WTe$_{2}$, two-dimensional (2D) nanosheet, under +1% of biaxial strain in its plane by DFT (PBEsol) => unit-cell parameter a 3.522 Å, thickness between the outermost atoms 3.605 Å
AuAl (P21/m), (010) surface, 8.7 Å film by PET-OMat-S (machine-learned potential) => surface energy γ 0.98 J m⁻²
wurtzite AlN (10$\bar{1}$0) surface (P6$_{3}$mc, hexagonal), 10.8 Å film by PET-OMAD-S (machine-learned potential) => surface energy γ 2.25 J m⁻²
InAl$_{2}$PAs$_{2}$ (100) surface (Imm2, orthorhombic), 8.2 Å film by PBE+D3(BJ) => calculated bandgap 1.26 eV
GeSb$_{2}$Se$_{4}$, Sn at the Sb position (site 2 of 2) in a sheet, 1 in 8 by rev-vdW-DF2 (remark: doubtful) => work function φ 5.65 eV
Ga3AlAs4 (P3m1), (11-20) surface, 8.0 Å film by r2SCAN meta-GGA => avg. NN distance r$_{NN}$ 2.422 Å, separation of the film's two opposite outermost atomic planes 6.435 Å, smallest interatomic separation 2.398 Å
rock-salt CdO by DFT (PBE) => unit-cell parameter a 4.783 Å [lab value: a = 4.695 Å (cubic)]
AgCuIn$_{4}$ (I422, tetragonal) by DFT (PBE) => bulk modulus K 53 GPa